Calculated properties

When Zn8Ga2Al (C2/m) is calculated with r²SCAN, the volume-normalised absorption cross-section of a small spherical particle in water over 400–700 nm is 5.8 μm²/μm³ and the volume-normalised absorption cross-section of a small spherical particle in water over 700–1350 nm is 2.0 μm²/μm³.
We ran r²SCAN on Ta₂NbRh (#40) and found that its volume-normalised absorption cross-section of a small spherical particle in water over 400–700 nm is 9.2 μm²/μm³ and its volume-normalised absorption cross-section of a small spherical particle in water over 700–1350 nm is 2.8 μm²/μm³.
We ran r²SCAN on W₂Ru₃Os₃ (#6) and found that its volume-normalised absorption cross-section of a small spherical particle in water over 400–700 nm is 7.3 μm²/μm³ and its volume-normalised absorption cross-section of a small spherical particle in water over 700–1350 nm is 3.9 μm²/μm³.
We ran r²SCAN on SrAu₆Si (#166) and found that its volume-normalised absorption cross-section of a small spherical particle in water over 400–700 nm is 18 μm²/μm³ and its volume-normalised absorption cross-section of a small spherical particle in water over 700–1350 nm is 4.8 μm²/μm³.